Calculated properties

Compound & Symmetry & Case & Theory & Result & experiment \\
\hline
chalcopyrite CuGaS$_2$ & - & - & DFT (r2SCAN) & electronic contribution to the dielectric constant from r2SCAN 7.28 & electronic permittivity = 6.15 (298 K) \\
BeAl$_2$SiP$_4$ & No. 121 & - & DFT (r2SCAN) & total magnetic moment per atom 0.00 Bohr magnetons per atom & - \\
MgAs$_2$ & No. 98 & Ti-on-As substitution & the study of a defect (r2SCAN, against HSE06's band edges) & formation energy of the defect with the Fermi level at mid-gap, under growth conditions that favour it 3.42 eV & - \\
BeIn$_2$Se$_4$ & No. 82 & - & r2SCAN+rVV10 & total magnetic moment per atom 0.00 Bohr magnetons per atom & - \\
SrReN$_3$ & No. 15 & - & DFT (r2SCAN) & formation energy from the elements -0.69 eV atom⁻¹ & - \\
Sc$_5$Ru & No. 12 & - & DFT (r2SCAN) & calculated band gap 0.00 eV & - \\
Li$_5$Ni$_3$Mn$_2$O$_{10}$ & No. 2 & - & r2SCAN+U & incompressibility 142 GPa & - \\
Na$_3$AlTe$_3$ & No. 14 & - & r2SCAN+rVV10 & crystallographic density D$_x$ 3.72 g/cc; ΔE vs. competing phases -20 meV/atom; E$_{coh}$ per atom 3.05 eV atom⁻¹ & - \\
Ti2CSb & P63/mmc & (0001) surface & DFT (r2SCAN) & γ$_{surf}$ 1.11 J/m^2 & - \\
BaCdS$_2$ & No. 62 & neutral S vacancy defect, in the sulfur-rich limit & r2SCAN+rVV10 & ΔE$_f$ 3.01 eV & - \\
Hf$_5$TiN$_6$ & No. 12 & - & DFT (r2SCAN) & r²SCAN ΔE$_{ads}$(F) -2.863 eV & - \\
SrSbSe3 & P212121 & - & r2SCAN+rVV10 & incompressibility 35 GPa & - \\
Ag$_2$S$_3$ & No. 43 & - & hybrid DFT (HSE06) & formation energy from the elements -0.03 eV atom⁻¹ & - \\
CaAs$_2$P & No. 2 & - & r2SCAN+rVV10 & formation energy from the elements -0.69 eV atom⁻¹ & - \\
Ag5Se3 & P-1 & - & DFT (r2SCAN) & modulus of elasticity in shear 9 GPa; Young's modulus 26 GPa & - \\
Ni3(BO3)2 & Pnnm & (112) surface & DFT (r2SCAN) & γ$_{surf}$ 1.09 J/m^2 & - \\